Crystal & Symmetry & Functional & Remark & Highest zone-center phonon [cm⁻¹] \\
\hline
Ca$_2$RhAuN & P4/mmm, no. 123 & DFT-HSE06 & without LO-TO splitting & 788 \\